compound & symmetry & system & method & remark & density of states within about 0.2 eV of the Fermi level [states/eV per atom] \\
\hline
Mg-Ag-Sn compound Mg5AgSn4 & P4/mmm & (110)-oriented surface, 7.0 Å film & HSE06 & doubtful & 0.424 \\
W-Al compound W3Al8 & C2/m & (100)-oriented surface, 8.9 Å film & EV93 & - & 0.561 \\
La-Sc-In compound LaScIn & P4/nmm & - & MS-PBEl & - & 1.523 \\
ruthenium platinum phosphide (RuPtP) & F-43m & (110)-oriented surface, 7.8 Å film & r2SCAN+SOC & - & 0.501 \\